DFT results

* rhombohedral perovskite lanthanum aluminate, Fe-on-Al substitution (Fe_Al), spin state with total moment 4 μB for defect charge +1 and 5 μB for defect charge 0: HISS (remark: this method missed its lab check) transition level ε(0/1+) measured from the VBM 1.10 eV, transition level ε(0/1+) measured down from the CBM 5.06 eV